compound; theory; remark; E_f(q = 0), referenced to bulk Te [eV]
Te adsorbed on free-standing single-layer 2H-MoS₂; rev-vdW-DF2; not checked against measurements; 1.42